[LDA] Zr2MoN in P6_3/mmc (remark: doubtful: it includes the strain energy of another functional's geometry): formation energy = -0.84 eV per atom
[r²SCAN] anatase titania in I4_1/amd: formation energy = -3.37 eV per atom [observed: formation enthalpy -938.7 kJ/mol (anatase, 298.15 K)]